compound	case	theory	remark	ligand uptake energy (negative = exothermic) [eV]
hexacoordinate site on the (100) face of ScF₃	reaction Sc(NMe2)2* + F* + HNMe2(g) → Sc(NMe2)3* + HF(g) at a top Sc atom (originally bonded to 6 F), A = 1.62 nm² per surface cell	rev-vdW-DF2//r2SCAN+rVV10	not checked against measurements; a state may be metastable	2.04
bare CoO(100)	reaction CoCl2* + pyridine(g) → CoCl2(py)* (py = pyridine) at a top Co atom (originally bonded to 5 O), 1.42 nm² cell	RPBE//r2SCAN+rVV10	not checked against measurements	-0.03
fluorinated α-Al2O3(0001), with 15.3 F per nm²	reaction Al(CF3COO)2* + F* + CF3COOH(g) → Al(CF3COO)3* + HF(g) at a top Al atom (originally bonded to 3 O and 3 F), 1.37 nm² cell	ωB97M-V//r2SCAN+rVV10	not checked against measurements; a state may be metastable	-0.50
bare hexagonal La2O3(0001)	reaction La* + CH3COOH(g) → La(CH3COO)* + H* (on O) at a top La atom (originally bonded to 6 O), 1.20 nm² cell	RPBE//r2SCAN+rVV10	not checked against measurements	-0.89